Calculated properties

r²SCAN+U run on AmCuRa2O6 in I4/mmm finished: hull distance = 0.0 meV/atom, crystal density = 9.31 g/cm³, ΔHf (incl. SOC) = -2.444 eV per atom